Simulation summary

At the r²SCAN-D4//rev-vdW-DF2 level, solid Pb2(hmds)2(OiPr)2 (crystalline molecular solid, P-1 symmetry, primitive-cell Z = 1) (remark: the same calculation in rev-vdW-DF2 missed its lab check on differences between like compounds; melting and decomposition are ignored; this method overstates metal-organics' vapor pressures, on average over tenfold) shows a log10 vapour pressure (Pa) at 25 °C of -4.7, a log10 vapour pressure (Pa) at 150 °C of 2.0, a log10 vapour pressure (Pa) at 200 °C of 3.7, a log10 vapour pressure (Pa) at 250 °C of 5.1 and a sublimation temperature at 1 Torr vapor pressure of 425 K.
According to PBEsol on rescaled r²SCAN geometries, a freestanding 1.19-nm-thick (101)-oriented thin film of MoSi<sub>2</sub> [I4/mmm, #139] (12 atomic layers, Si termination top and bottom, bulk-truncated d<sub>12</sub>(Si–Mo) = 0.99 Å, ordered N adatoms (7.4 nm⁻²) on the top face only) (remark: partly reconstructed from the ideal cut) has a density of states at the Fermi energy per conductor atom of 0.457 states/(eV atom).
At the RPBE level, Al substituting for Si at the coincidence interface of Si-terminated NiSi2(111) with N-terminated TiN(111) (one solute atom per 0.88 nm², matched at 7:12 surface cells, rotated by 10.9°, TiN strained by -2.8% and -2.8%) (remark: the same calculation in r2SCAN missed its lab check; an idealized interface, with no sites tried inside the TiN; the conductor would break within itself first; the fracture surfaces are metastable) shows a ΔW<sub>sep</sub> per solute atom (Rice-Wang), solute on the TiN fracture surface, negative for embrittlement of 0.00 eV.
According to r²SCAN-D4//ωB97X-D3(BJ), the protonolysis reaction ZrF4(g) + HBr(g) → ZrBrF3(g) + HF(g) (remark: the same calculation in ωB97M-V missed its lab check on activation energies; the saddle lies below the separated products) has an activation enthalpy at 298 K relative to the separated reactants on the singlet surface of 2.7 kJ/mol.
At the DFT (r2SCAN) level, an O atom (neighbours Ga at 1.93 Å (which has 5 O), Zn at 1.98 Å (4 O), In at 2.14 Å (6 O); 3.54 Å from the defect) at an O vacancy with one H 2.0 Å away (charge -1; as H on metal; the missing O was bonded to 1 In and 2 Ga; the metals nearest to the vacant site are In at 1.5 Å, Ga at 2.0 Å, Ga at 2.6 Å, Zn at 3.3 Å and Ga at 3.4 Å) in amorphous In-Ga-Zn-O (In:Ga:Zn = 2:3:1) (remark: not checked against measurements; a learned potential made the glass; it may ionize in a larger cell; metals trap two of the electrons, and in HSE06 such forms are almost never as stable as charge +1; without the cell's charged background, about 0.2 eV higher per unit of positive charge; with the core hole its sign may differ) shows an initial-state ΔBE(O 1s) vs. the O mean in the defect-free film of 0.12 eV and an initial-state ΔBE(O 1s) vs. the same atom without the defect of -0.43 eV.
At the DD-PBE0 on HSE06 geometries level, Si on Al's site next to a vacancy of N in wurtzite AlN [P63mc] (charge -3, spin 1/2, about Cs symmetry, nucleus: N with 4 Al at 1.80 to 2.17 Å, 2.97 Å from the atom with the most spin) shows an isotropic hyperfine parameter A<sub>iso</sub> of ¹⁴N of 6.90 MHz, a dipolar hyperfine coupling T of ¹⁴N (A∥ = A<sub>iso</sub> + 2T) of 1.42 MHz, a C<sub>Q</sub>(¹⁴N) of -0.44 MHz and a Voronoi atomic spin population ρ of 0.029 electrons.
At the RPBE on rescaled rev-vdW-DF2 geometries level, O out-diffusion at the Ru(10-11) surface (absorbed O (up to 2.15 Å deep) to adsorbed, each in its lowest-energy site, 1.5 atoms/nm²) (remark: the same calculation in rev-vdW-DF2 missed its lab check) shows an overall classical barrier height (ZPE excluded) of 0.05 eV.
At the r²SCAN+rVV10//rev-vdW-DF2 level, the reaction Ti(CH3CH(CH3)O)4* → Ti(CH3CH(CH3)O)3* + CH3CH(CH3)O* on Si/Ti-terminated C54-TiSi2(131) (axes a < b < c) (remark: this method puts whole depositions too far uphill) shows a ΔE of reaction with adsorbates at infinite separation of -1.41 eV.